Sc2In3GaN6 (C2/m, No. 12) by DFT (PBEsol) (remark: doubtful) → harmonic mean of the directional hole effective masses 0.462 m0
B2CS (I-42d) by MVS → harmonic mean of the directional hole effective masses 0.314 m0
MgCdZnSe3 (P3m1) by DFT-LDA → harmonic mean of the directional hole effective masses 0.250 m0
PuBr3-type neodymium bromide, sheet, 1 layer by mTASK → harmonic mean of the directional hole effective masses 0.571 m0, highest spin magnetic moment among all atomic sites 2.935 μB
Cu2CdI4 (Fmm2, No. 42) by hybrid DFT (HSE06) → harmonic mean of the directional hole effective masses 0.609 m0
Te2Se (P63mc, No. 186), sheet, 1 layer by r2SCAN+D3(BJ) → harmonic mean of the directional hole effective masses 0.619 m0
ZrTeHI (R3m), sheet, 1 layer by rVV10 → harmonic mean of the directional hole effective masses 0.785 m0
LiCrSe2 (R-3m, No. 166) by r2SCAN+rVV10 → harmonic mean of the directional hole effective masses 0.801 m0, highest spin magnetic moment among all atomic sites 3.060 μB
NaLiAl2Se4 (I-4, No. 82) by TASK (remark: doubtful) → harmonic mean of the directional hole effective masses 0.803 m0
Ca3Hf2SnN6 (C2/m) by LAK → harmonic mean of the directional hole effective masses 0.499 m0
SiSbSe3 (R-3) by rVV10 (remark: doubtful: the gap is so narrow that the bands may be inverted) → harmonic mean of the directional hole effective masses 0.211 m0
LaNiBi (F-43m, No. 216) by rMS-RPBEl → harmonic mean of the directional hole effective masses 0.147 m0
BaNb2O6 (barium metaniobate) (Pbam, No. 55) by HSEsol (remark: doubtful) → harmonic mean of the directional hole effective masses 1.759 m0
In2AlGa2P4As (Cm, No. 8) by LMBJ → harmonic mean of the directional hole effective masses 0.399 m0
YIn2GaAl3N7 (Cm) by DFT (PBEsol) (remark: doubtful) → harmonic mean of the directional hole effective masses 0.692 m0
Mg2PbSe2Te (Cmc21) by GLLB-SC → harmonic mean of the directional hole effective masses 1.357 m0
Cd3Zn3S4Se2 (Cm, No. 8) by DFT (r2SCAN) → harmonic mean of the directional hole effective masses 0.381 m0
BeCuAgCl4 (I-4, No. 82) by M06-SX → harmonic mean of the directional hole effective masses 1.804 m0, excess enthalpy over a mechanical mixture of I-42m BeCu2Cl4 and I-42m BeAg2Cl4 0.775 meV atom⁻¹
Sr2Cu2OSeF2 (P4mm, No. 99) by DFT (PBEsol) (remark: doubtful) → harmonic mean of the directional hole effective masses 0.768 m0
Mg2Pb3Se3TeS (Imm2) by TASK → harmonic mean of the directional hole effective masses 0.192 m0
Hg2Zn2S3Se (Cm) by TM → harmonic mean of the directional hole effective masses 0.204 m0
Ca4Cu3AgTe4F4 (I-42m, No. 121) by DFT (PBEsol) (remark: doubtful) → harmonic mean of the directional hole effective masses 0.456 m0
BeIn2GeN4 (I-42m, No. 121) by EV93 → harmonic mean of the directional hole effective masses 0.336 m0
FrK2H3 (P-3m1, No. 164) by mTASK → harmonic mean of the directional hole effective masses 1.392 m0
TiCl2 (R3m), sheet, 2 layers by r2SCAN+rVV10 → harmonic mean of the directional hole effective masses 0.600 m0
InAl3Sb2As2 (P1, No. 1) by DFT (r2SCAN) → harmonic mean of the directional hole effective masses 0.191 m0, excess enthalpy over a mechanical mixture of Cm InAl3Sb4 and Cm InAl3As4 34.64 meV atom⁻¹
PbN3Br (Pnma, No. 62) by DFT (r2SCAN) → harmonic mean of the directional hole effective masses 0.774 m0
RbKH2I4 (I422, No. 97) by AM05 (remark: doubtful) → harmonic mean of the directional hole effective masses 0.834 m0
Pb8SeSTe6 (P-1) by DFT (r2SCAN) (remark: doubtful: the result may have an error that comes from the set-up or the analysis) → harmonic mean of the directional hole effective masses 0.134 m0
Ba2CN2I2 (C2/m, No. 12) by vdW-DF2 → harmonic mean of the directional hole effective masses 1.143 m0
Bi4Sb2Se9 (C2/m) by BLYP+D3 → harmonic mean of the directional hole effective masses 0.715 m0
BeTlBr3 (C2/m, No. 12) by r2SCAN+rVV10 → harmonic mean of the directional hole effective masses 1.399 m0